Task: estimate the PBEsol result for tetragonal PbPtMg2Sr (space group I4mm) (remark: without LO-TO splitting).
Answer: highest-frequency Γ mode without LO–TO splitting 267 cm^-1

Task: estimate the HSE06 result for rhombohedral GaPd2La (space group R-3m) (remark: without LO-TO splitting).
Answer: highest-frequency Γ mode without LO–TO splitting 185 cm^-1